First-principles data

When Sc₂Cu₂Sn (space group #65) is calculated with r²SCAN, the intraband plasma frequency is 4.20 eV, the √⟨v_F²⟩ is 3.80 ×10⁵ m/s, the figure of merit ρ0λ is 12.3 ×10⁻¹⁶ Ω m², the smallest intraband plasma frequency is 3.01 eV, the ħω_p (max) is 5.68 eV and the ρ × λ (best axis) is 7.89 ×10⁻¹⁶ Ω m².
When YCu₄ZnGa₂ (space group #166) is calculated with r²SCAN, the intraband plasma frequency is 6.03 eV, the √⟨v_F²⟩ is 7.47 ×10⁵ m/s, the figure of merit ρ0λ is 10.8 ×10⁻¹⁶ Ω m², the smallest intraband plasma frequency is 4.84 eV, the ħω_p (max) is 6.54 eV and the ρ × λ (best axis) is 9.58 ×10⁻¹⁶ Ω m².
We ran r²SCAN on Ni₄ZnSn (space group #12) and found that its Ni 3d PDOS at EF (states/eV/Ni atom) is 0.71, its Zn 3d PDOS at EF (states/eV/Zn atom) is 0.017, its Sn 5s PDOS at EF (states/eV/Sn atom) is 0.079 and its Sn 5p PDOS at EF (states/eV/Sn atom) is 0.28.
When C₇H₁₂O₄ (space group #2) is calculated with r²SCAN+rVV10, the hole mass mh at 17 degrees from [110] is 12 m₀ and the hole mass mh at 18 degrees from [11̄0] is 32 m₀.